First-principles data

Crystal; Symmetry; System; Functional; Result
hcp Cu; -; -; r²SCAN; "near-Fermi-level density of states (DOS, window half-width ≈ 0.2 eV) 0.309 states/eV per atom; average v_F 10.08 10⁵ m/s"
hexagonal ordered CuTe0.5Se0.5; P-6m2, No. 187; (11-20) surface, slab thickness = 4.1 Å; GGA-PBEsol; near-Fermi-level density of states (DOS, window half-width ≈ 0.2 eV) 1.001 states/eV per atom
ZrTiSi4; Amm2; (010) surface, 9.0 Å film; revPBE; near-Fermi-level density of states (DOS, window half-width ≈ 0.2 eV) 0.491 states/eV per atom
Heusler Ni2MnSn; Fm-3m, No. 225; -; GGA-PBE; "near-Fermi-level density of states (DOS, window half-width ≈ 0.2 eV) 0.649 states/eV per atom; average v_F 4.534 10⁵ m/s; spin polarization P close to the Fermi level -26.90 %; highest spin magnetic moment among all atomic sites 3.475 μB"
γ''-FeN; -; -; GGA-PBE; "near-Fermi-level density of states (DOS, window half-width ≈ 0.2 eV) 0.651 states/eV per atom; average v_F 3.666 10⁵ m/s"
monoclinic TiSnS4 (titanium tin sulfide); P2/m, No. 10; 2D sheet, 1 monolayer; GGA-PBEsol; near-Fermi-level density of states (DOS, window half-width ≈ 0.2 eV) 0.145 states/eV per atom
rhombohedral VWCN; R3m, No. 160; (11-20) surface, slab thickness = 4.6 Å; r²SCAN; near-Fermi-level density of states (DOS, window half-width ≈ 0.2 eV) 0.522 states/eV per atom
rock-salt HfN; Fm-3m; -; r²SCAN; "near-Fermi-level density of states (DOS, window half-width ≈ 0.2 eV) 0.305 states/eV per atom; average v_F 10.88 10⁵ m/s"